Simulation summary

Formula, Case, Functional, Remark, Additional specific resistance due to the solute [fΩ m²], Sharvin-corrected specific resistance [fΩ m²], Average electron reflection coefficient [%], Landauer conductance per unit cross-sectional area [×10¹⁵ S/m²]
Mo at the Σ3 (111) symmetric tilt boundary about [11̄0] in bcc W, "substituting for W, 2.87 solute atoms per nm²", LAK + Landauer transport, the same calculation in r2SCAN missed its lab check on pure metals' clean boundaries; may not be converged, 0.010, 1.68, 55.4, 0.3289